Computed values

We ran HSE06 on r2SCAN geometries on an O atom (bonded to 1 Ga and 3 Zn; 3.30 Å from the defect) at interstitial H (charge -1; as H on metal; nearest metals Zn at 1.6 Å, Ga at 2.6 Å, Zn at 2.7 Å, Zn at 3.0 Å and Ga at 3.0 Å) in amorphous Ga-Zn-O with Ga:Zn = 1:5 (remark: such values missed their lab check; a learned potential made the glass; usually not the lowest form at this charge; includes a lasting rearrangement of the glass) and found that its C_Q(¹⁷O) is 5.57 MHz.

When an O atom (bonded to 2 In and 2 Ga; 2.69 Å from the defect) at an O vacancy holding two H (charge +2; as one H on metal and a hydroxyl; the missing O was bonded to 3 Ga; nearest metals Ga at 1.9 Å, Ga at 2.2 Å, Ga at 2.3 Å, In at 3.5 Å and Ga at 3.7 Å) in amorphous In-Ga-O with In:Ga = 1:5 is calculated with HSE06 on r2SCAN geometries (remark: such values missed their lab check; a learned potential made the glass), the C_Q(¹⁷O) is -1.95 MHz.

When an O atom (bonded to 4 Zn; 3.32 Å from the defect) at interstitial H (charge -1; as H on metal; nearest metals Zn at 1.7 Å, Zn at 1.7 Å, Zn at 1.9 Å, Zn at 3.1 Å and Zn at 3.2 Å) in amorphous In-Zn-O with In:Zn = 1:5 is calculated with LAK on r2SCAN geometries (remark: such values missed their lab check; a learned potential made the glass; usually not the lowest form at this charge), the C_Q(¹⁷O) is 2.57 MHz.

When an O atom (bonded to 2 In and 1 Ga at 1.95 to 2.09 Å) in amorphous In-Ga oxide (In:Ga = 3:1) (defect-free, quenched sample 8) is calculated with r2SCAN with semicore states (remark: such values missed their lab check; a learned potential made the glass), the C_Q(¹⁷O) is 4.00 MHz.